Computed values

DFT (r2SCAN) run on Zr4CoC2 (Cmcm) finished: Co-site V_zz = -8.21 ×10²¹ V/m², asymmetry parameter η of the Co EFG tensor = 0.63, magnitude of the Co quadrupole coupling constant = 83.3 MHz, highest zero-field quadrupole resonance frequency of the Co nuclei = 17.1 MHz, C-site V_zz = 0.31 ×10²¹ V/m², asymmetry parameter η of the C EFG tensor = 0.78
DFT (r2SCAN) run on Mg5Ga (Cmmm) finished: Ga-site V_zz = 1.52 ×10²¹ V/m², asymmetry parameter η of the Ga EFG tensor = 0.38, magnitude of the Ga quadrupole coupling constant = 6.30 MHz, highest zero-field quadrupole resonance frequency of the Ga nuclei = 3.23 MHz
DFT (r2SCAN) run on WO(P2O7) (P2_1/c) finished: W-site V_zz = -14.2 ×10²¹ V/m², asymmetry parameter η of the W EFG tensor = 0.29
r2SCAN+rVV10 run on ErPSe4 (P-1) finished: P-site V_zz = -1.52 ×10²¹ V/m², asymmetry parameter η of the P EFG tensor = 0.41
DFT (r2SCAN) run on LaMg5Ni (Cmcm) finished: La-site V_zz = -8.20 ×10²¹ V/m², asymmetry parameter η of the La EFG tensor = 0.38, magnitude of the La quadrupole coupling constant = 40.9 MHz, highest zero-field quadrupole resonance frequency of the La nuclei = 8.63 MHz, Ni-site V_zz = 6.65 ×10²¹ V/m², asymmetry parameter η of the Ni EFG tensor = 0.31
DFT (r2SCAN) run on WCr2Ga (P4/mmm) finished: Ga-site V_zz = -3.51 ×10²¹ V/m², asymmetry parameter η of the Ga EFG tensor = 0.00, magnitude of the Ga quadrupole coupling constant = 14.5 MHz, highest zero-field quadrupole resonance frequency of the Ga nuclei = 7.26 MHz
r2SCAN+U run on RbTl2WF6 (C2/m) finished: W-site V_zz = -7.25 ×10²¹ V/m², asymmetry parameter η of the W EFG tensor = 0.76
DFT (r2SCAN) run on La3Mg2Pd3In (Amm2) finished: Mg-site V_zz = 0.79 ×10²¹ V/m², asymmetry parameter η of the Mg EFG tensor = 0.12, magnitude of the Mg quadrupole coupling constant = 3.80 MHz, highest zero-field quadrupole resonance frequency of the Mg nuclei = 1.14 MHz, In-site V_zz = 2.39 ×10²¹ V/m², asymmetry parameter η of the In EFG tensor = 0.01